{"compound": "La2Zr2O7", "space_group": "Fd-3m", "system": "+3% uniaxial strain along [001]", "method": "PET-MAD-S 1.6 (machine-learned potential)", "E(ε) − E(0) [meV/atom]": 7.987, "tension-positive uniaxial stress [GPa]": 6.041}
{"compound": "HfPtS2Se2", "space_group": "Pm", "system": "+2.25% shear strain between [010] and [100]", "method": "PET-OMAD-S+D3(BJ) (machine-learned potential)", "E(ε) − E(0) [meV/atom]": 0.848, "τ [GPa]": 0.584}
{"compound": "MgZnO₂", "space_group": "P3m1, #156", "system": "under biaxial strain of +2% in the (0001) plane", "method": "CHGNet 0.3.0 (machine-learned potential)", "E(ε) − E(0) [meV/atom]": 4.215, "average in-plane stress (tensile positive) [GPa]": 2.431}
{"compound": "CdHg₃Se₂Te₂", "space_group": "Pm, #6", "system": "under biaxial strain of -2.4% in the (001) plane", "method": "MACE-MPA-0 (machine-learned potential)", "E(ε) − E(0) [meV/atom]": 8.708, "average in-plane stress (tensile positive) [GPa]": -1.740}
{"compound": "Mo4S5SeTe2", "space_group": "P3m1", "system": "-1.5% biaxial strain in the (0001) plane", "method": "rev-vdW-DF2", "E(ε) − E(0) [meV/atom]": 6.903, "average in-plane stress (tensile positive) [GPa]": -3.655}
{"compound": "monoclinic Nb₆C₅", "space_group": "C2/m, #12", "system": "under biaxial strain of +3% in the (010) plane", "method": "PET-OMat-S (machine-learned potential)", "E(ε) − E(0) [meV/atom]": 30.21, "average in-plane stress (tensile positive) [GPa]": 12.37}
{"compound": "Pt₅Ni₃Ge₂Si₆", "space_group": "Pm, #6", "system": "+1.5% uniaxial deformation along [100]", "method": "PET-OMat-S (machine-learned potential)", "E(ε) − E(0) [meV/atom]": 1.642, "tension-positive uniaxial stress [GPa]": 2.344}
{"compound": "TiGeSiO₆", "space_group": "P2, #3", "system": "-1% uniaxial deformation along [010]", "method": "rigid-ion Morse (force field)", "E(ε) − E(0) [meV/atom]": 0.359, "tension-positive uniaxial stress [GPa]": -0.660}
{"compound": "chalcostibite-type CuSbSe₂", "system": "under biaxial strain of -3% in the (010) plane", "method": "PET-OMAD-S (machine-learned potential)", "E(ε) − E(0) [meV/atom]": 9.311, "average in-plane stress (tensile positive) [GPa]": -2.299}
{"compound": "Bi₈Te₉", "space_group": "R-3m, #166", "system": "under biaxial strain of +0.75% in the (0001) plane", "method": "PBE+D3(BJ)", "E(ε) − E(0) [meV/atom]": 0.730, "average in-plane stress (tensile positive) [GPa]": 0.463}
{"compound": "CuInC₂O₆", "space_group": "R-3, #148", "system": "under biaxial strain of +0.75% in the (0001) plane", "method": "PBEsol+D3(BJ)", "E(ε) − E(0) [meV/atom]": 0.688, "average in-plane stress (tensile positive) [GPa]": 1.411}
{"compound": "wurtzite ZnTe", "space_group": "P6₃mc, #186", "system": "-1% uniaxial deformation along [0001]", "method": "DFT (r2SCAN)", "E(ε) − E(0) [meV/atom]": 0.945, "tension-positive uniaxial stress [GPa]": -0.993}
{"compound": "LuSi₂NbO₈", "space_group": "I-4m2, #119", "system": "+3.6% (100) biaxial strain, out-of-plane dimension fixed", "method": "MACE-MPA-0 (machine-learned potential)", "E(ε) − E(0) [meV/atom]": 42.98, "average in-plane stress (tensile positive) [GPa]": 15.62}
{"compound": "rhombohedral LaAlO3", "space_group": "R-3c", "system": "+1.6% biaxial strain in the (0001) plane, other dimensions held", "method": "optB88-vdW", "E(ε) − E(0) [meV/atom]": 7.249, "average in-plane stress (tensile positive) [GPa]": 6.698}
{"compound": "K5RbS6", "space_group": "Amm2", "system": "-3% biaxial strain in the (100) plane", "method": "PBE+D3", "E(ε) − E(0) [meV/atom]": 7.146, "average in-plane stress (tensile positive) [GPa]": -1.190}
{"compound": "KAg3Se2", "space_group": "C2/m", "system": "+1.5% biaxial strain in the (010) plane", "method": "DFT (r2SCAN)", "E(ε) − E(0) [meV/atom]": 1.713, "average in-plane stress (tensile positive) [GPa]": 0.791}
{"compound": "Mn2FeCo", "space_group": "P4/mmm", "system": "+1% uniaxial strain along [001]", "method": "LDA (VWN)", "remark": "doubtful: it includes the strain energy of another functional's geometry", "E(ε) − E(0) [meV/atom]": 1.927}
{"compound": "Zr₆Al₂CO", "space_group": "C2/m, #12", "system": "+2.4% (001) biaxial strain, out-of-plane dimension fixed", "method": "SevenNet-0 (machine-learned potential)", "E(ε) − E(0) [meV/atom]": 17.08, "average in-plane stress (tensile positive) [GPa]": 6.014}
{"compound": "Co3NiFe4", "space_group": "Im-3m", "system": "-4.5% uniaxial strain along [001]", "method": "EAM (force field)", "E(ε) − E(0) [meV/atom]": 4.430, "tension-positive uniaxial stress [GPa]": -2.778}
{"compound": "Sb₂SeTe₂", "system": "isolated sheet, in-plane strain: +1%, biaxial", "method": "DFT-PBE", "E(ε) − E(0) [meV/atom]": 1.381, "avg. in-plane σ_2D (tension > 0) [N/m]": 0.738}
{"compound": "β-CoAl", "system": "under biaxial strain of -1% in the (001) plane", "method": "EAM (force field)", "E(ε) − E(0) [meV/atom]": 0.175, "average in-plane stress (tensile positive) [GPa]": -0.005}
{"compound": "ZrTi3O8", "space_group": "C222", "system": "+2% uniaxial strain along [001]", "method": "DFT-PBE", "E(ε) − E(0) [meV/atom]": 2.242, "tension-positive uniaxial stress [GPa]": 2.967}
{"compound": "GeSi₂N₄", "space_group": "Imma, #74", "system": "+2.4% uniaxial deformation along [100]", "method": "DFT-PBEsol", "E(ε) − E(0) [meV/atom]": 8.082, "tension-positive uniaxial stress [GPa]": 12.17}
{"compound": "Na6PBi", "space_group": "R-3m", "system": "+1.2% biaxial strain in the (0001) plane", "method": "DFT-PBEsol", "E(ε) − E(0) [meV/atom]": 0.852, "average in-plane stress (tensile positive) [GPa]": 0.704}
{"compound": "GeBiSb₃Te₇", "space_group": "P3m1, #156", "system": "+3% (0001) biaxial strain, out-of-plane dimension fixed", "method": "rev-vdW-DF2", "E(ε) − E(0) [meV/atom]": 15.81, "average in-plane stress (tensile positive) [GPa]": 2.487}
{"compound": "Sn₂Si₃C₅", "space_group": "Cm, #8", "system": "-1.2% uniaxial deformation along [010]", "method": "DFT-PBE", "E(ε) − E(0) [meV/atom]": 2.014, "tension-positive uniaxial stress [GPa]": -4.091}
{"compound": "PdCoOS", "space_group": "R3m", "system": "-1.2% uniaxial strain along [0001]", "method": "PET-OMat-S (machine-learned potential)", "E(ε) − E(0) [meV/atom]": 2.185, "tension-positive uniaxial stress [GPa]": -4.436}
{"compound": "Mg₃ZnO₄", "space_group": "R-3m, #166", "system": "-0.5% uniaxial deformation along [11-20]", "method": "rigid-ion Morse (force field)", "E(ε) − E(0) [meV/atom]": 0.195, "tension-positive uniaxial stress [GPa]": -1.329}
{"compound": "Hg2Zn3SeTe4", "space_group": "Imm2", "system": "+1.5% biaxial strain in the (001) plane", "method": "DFT-PBE", "remark": "doubtful", "E(ε) − E(0) [meV/atom]": 1.881}
{"compound": "CoAg", "space_group": "P-6m2", "system": "-3% uniaxial strain along [11-20]", "method": "MACE-MPA-0 (machine-learned potential)", "E(ε) − E(0) [meV/atom]": 7.281, "tension-positive uniaxial stress [GPa]": -5.630}
{"compound": "LaYNb₂O₈", "space_group": "C2, #5", "system": "under biaxial strain of +3% in the (010) plane", "method": "MACE-MPA-0 (machine-learned potential)", "E(ε) − E(0) [meV/atom]": 18.04, "average in-plane stress (tensile positive) [GPa]": 6.678}
{"compound": "Hf₂CoNi₃Si₄", "space_group": "C222, #21", "system": "-1% uniaxial deformation along [100]", "method": "MACE-MPA-0 (machine-learned potential)", "E(ε) − E(0) [meV/atom]": 0.901, "tension-positive uniaxial stress [GPa]": -2.155}